[r2SCAN meta-GGA] Pb7Se3Te4 (Cm), point defect v_Se× (site 2 of 3), 42 atoms per supercell: mean outward shift of the defect site's first shell of neighbours = -0.109 Å, largest shift of a host atom = 0.342 Å
[r2SCAN meta-GGA] Ga5AlP2As4 (Pmm2), neutral Al-on-Ga antisite (site 4 of 5), 24-atom cell: mean outward shift of the defect site's first shell of neighbours = 0.000 Å, largest shift of a host atom = 0.003 Å